Simulation summary

r2SCAN+rVV10 gives a neutral S vacancy (site 5 of 9) in Ta2W3S9Se in R3m (45-atom cell) a D(E) averaged from about 0.4 eV below to about 0.4 eV above E_F of 0.231 states/eV per atom. HSE06 gives the (10-10) AgCuAl3 surface in P-3m1, #164 (11.0 Å film) a calculated E_gap of 0.00 eV. r2SCAN+SOC gives Sr2Cu4Ga3Sn in P-4m2 a D(E) averaged from about 0.4 eV below to about 0.4 eV above E_F of 0.418 states/eV per atom. r2SCAN+rVV10 gives a free-standing 2D crystal of CoRe2O8 in P-3m1, #164 (1 layer) a ΔH_f of -1.50 eV atom⁻¹. HSE12 gives a film with its surfaces parallel to the (110) planes of MoP (about 8 Å thick, with N for the outermost P) a calculated E_gap of 0.00 eV. PBEsol predicts that SnGe3Se3Te in R3m, #160 has a G_Hill of 29.46 GPa, an E_Hill of 72.93 GPa, an elastic constant C11 of 104.3 GPa, an elastic constant C12 of 23.16 GPa and an elastic constant C13 of 30.03 GPa. r2SCAN gives H2V2O5 in C2/m, #12 a magnetic moment per atom of 0.22 μ_B/atom. TM gives Zr4Ti2BSb2 in Amm2, #38 (remark: doubtful: it includes the strain energy of another functional's geometry) a ΔH_f of -0.72 eV atom⁻¹.